{"formula": "Sc2GaAlN4", "sg": "P4/mmm", "case": "+2.4% biaxial strain in the (001) plane", "xc": "r²SCAN50", "theoretical smallest direct gap [eV]": 4.723}